Task: estimate the LAK ΔSCF on r²SCAN geometries result for an O atom (neighbours Ga at 1.85 Å (which has 4 O), Ga at 1.86 Å (4 O), In at 2.13 Å (4 O); 2.95 Å from the defect) at an O vacancy (charge 0; the missing O was bonded to 3 In and 1 Ga; nearest metals In at 1.5 Å, In at 2.1 Å, Ga at 2.5 Å, In at 2.8 Å and Ga at 3.5 Å) in a-InGaZnO4 (remark: not checked against measurements; a learned potential made the glass).
Answer: core-level O 1s binding-energy shift (relative to its element's mean in the defect-free film) 0.37 eV